Calculated properties

According to DFT-r2SCAN, trigonal Au2Rb3Cl [No. 164] has a mean atomic volume of 33.3 Å3/atom.

According to r2SCAN+rVV10, tetragonal PdK2I6 [No. 87] has a mean atomic volume of 36.5 Å3/atom.